Simulation summary

r2SCAN on HSE06 geometries run on baddeleyite-type HfO2, pair made of a Ca-for-Hf substitution and a Sn-for-Hf substitution, charge -1, spin 1/2, about C1 symmetry, nucleus: O with 1 O at 2.16 Å and 3 Hf at 2.16 to 2.18 Å, 2.16 Å from the atom with the most spin (remark: this charge is never the stable one) finished: eQV_zz/h at the ¹⁷O nucleus = -7.22 MHz, ∫(ρ↑ − ρ↓) dV over the atom's Voronoi cell = 0.474 electrons
r2SCAN on HSE06 geometries run on HfZrO4 in Pc, Al on Hf's site next to N on O's site, polar orthorhombic phase, Hf and Zr in alternate (001) planes, charge -1, spin 1/2, on the O site with 2 Hf and 1 Zr at a mean 2.11 Å, about C1 symmetry, nucleus: O with 1 Al at 1.99 Å, 1 Hf at 2.01 Å and 1 Zr at 2.14 Å, 2.64 Å from the atom with the most spin (remark: this charge is never the stable one; the sign means little, as η is near 1) finished: eQV_zz/h at the ¹⁷O nucleus = -1.50 MHz